Simulation summary

## IGZO (InGaZnO$_{4}$) (space group P2/m, no. 10), $\mathrm{In_{i}}$ defect, no cation disorder, lowest-energy defect geometry at each charge
r²SCAN results
remark: not checked against measurements
lowest principal value of the elastic dipole (positive if it expands the crystal) (charge +3, Fermi level at the valence band top): 16.7 eV
middle principal value of the elastic dipole (positive if it expands the crystal) (charge +3, Fermi level at the valence band top): 25.9 eV
highest principal value of the elastic dipole (positive if it expands the crystal) (charge +3, Fermi level at the valence band top): 50.2 eV

## 2H-MoSe2 (space group P63/mmc), Cr on Mo's site
r2SCAN+rVV10 with HSE06 band edges results
remark: a lower state may be missing; this method missed its lab check on levels
zero phonon line (hole capture at charge -1): 0.94 eV

## HNMe2 adsorbed on Ge(100)-(2×1), with one OH and one H on each dimer, and every OH on the same side of the row, associative (non-dissociative) adsorption at 0.78 nm⁻²
r2SCAN+rVV10 results
remark: not checked against measurements
adsorption energy (negative if bound): -0.82 eV

## an O vacancy near the interface of amorphous HfO2 on amorphous InGa3Zn2O8, 2.0 Å into the amorphous HfO2 from interface 1
TASK results
remark: one site in one model; one charge is only metastable; the same calculation in HSE06 missed its lab check
transition level above valence band of amorphous InGa3Zn2O8 (+1/0): 3.37 eV

## the gas-phase ion-pair formation e⁻ + PbH4 → PbH3⁺ + H⁻ + e⁻
ωB97M-V//ωB97X-D3(BJ) results
remark: not checked against measurements
thermochemical threshold energy at 0 K: 9.51 eV

## (001)-oriented ferroelectric BaTiO$_{3}$ film (P4mm) sandwiched between short-circuited cobalt-terminated CoAl(001) electrodes, 17 cation planes thick, ending in TiO2, CsCl-type CoAl strained to fit the film, abrupt single-domain model, at the interface that the polarization points toward
r2SCAN+rVV10 results
remark: not checked against measurements
distance from the film's outermost cations to the electrode's first plane: 1.78 Å
buckling of the electrode's first plane: 0.00 Å
Bader charge of the nearer half of the electrode: 0.88 e/nm²
mean Bader charge of the film's outermost O: -1.22 e
greatest height of the film's O beyond its outermost cations: -0.10 Å

## zinc blende Si$_{0.5}$Ge$_{0.5}$, nearest-neighbor $\mathrm{Ga_{Si}}$–$\mathrm{H_{i}}$ pair, ordered alloy, ground-state structure in each charge state
r²SCAN results
remark: the pair may not be bound; one charge would lose its carrier to a band; not checked against measurements
transition level above valence band (0/-2): 0.83 eV
pressure coefficient of the transition level's height above the valence band (0/-2): -22 meV/GPa
pressure coefficient of the transition level's depth below the conduction band (0/-2): 4 meV/GPa

## pristine RuAl(110), N atom (bonded to H, and to Al and 2 Ru of the surface) of intact adsorbed NH, adsorption density 1.00 nm⁻²
r2SCAN ΔSCF on r2SCAN+rVV10 geometries results
remark: its lab check passed, but had no case like this
core-level N 1s binding energy (from the Fermi level, calibrated to one measured line): 397.10 eV

## a free-standing (001) film of 12 cation layers cut from polar orthorhombic (Pca21) HfO2, polar axis c, bare, faces named by its polarization as cut
r2SCAN+rVV10 results
remark: not checked against measurements; the film left that phase as it relaxed, and what it became depends on the search; the phase may yet survive in DFT; a lower form may have been missed
mean cation Bader charge in cation layer 7 (counted from the polarization's positive face): 2.65 e
mean cation Bader charge in cation layer 8 (counted from the polarization's positive face): 2.65 e
mean cation Bader charge in cation layer 9 (counted from the polarization's positive face): 2.65 e
mean cation Bader charge in cation layer 10 (counted from the polarization's positive face): 2.65 e
mean cation Bader charge in cation layer 11 (counted from the polarization's positive face): 2.63 e
mean cation Bader charge in cation layer 12 (counted from the polarization's positive face): 2.58 e

## surface reaction Ta(NH$_{3}$)Cl$_{2}$(a) → Ta(NH$_{2}$)Cl$_{2}$(a) + H(a) on the N termination of ε-TaN(10$\bar{1}$1)
RPBE//rev-vdW-DF2 results
activation barrier from the adsorbed reactant: 0.84 eV

## reaction AlH3(N(CH3)3)* → AlH2(N(CH3)3)* + H* on Al-terminated θ-CuAl2(001) precovered with 21.9 Cu per nm², surface cell area 1.46 nm²
harmonic transition-state theory on r2SCAN+rVV10//rev-vdW-DF2 results
remark: the same calculation in rev-vdW-DF2 missed its lab check on clean surfaces' barriers; the surface itself rearranges; the layer rearranges into a lower form than its reference; an adsorbed state may be short-lived; it may split as it lands; the layer has a lower arrangement that the search missed; the barrier may be far too high, as the path may not begin at the reactant's lowest pose; counts from the reactant's rearranged layer; the top may be too high, as its layer is in a higher form than the reactant's; the layer is metastable; may be too fast, as any rise to the separated fragments isn't counted
log10 of the forward rate constant in s⁻¹ (200 °C): 13.0
log10 of the forward rate constant in s⁻¹ (300 °C): 13.1
log10 of the forward rate constant in s⁻¹ (400 °C): 13.1

## Al adatom on the Al/Lu-terminated L1_2 Al$_{3}$Lu(111) surface, surface reconstruction not considered
r2SCAN + transition-state theory with r2SCAN vibrations results
remark: this method missed its lab check on pure metals' adatoms; this ideal face wouldn't be stable in equilibrium
log10 of the defect's own diffusion coefficient in cm²/s at 300 °C: -8.1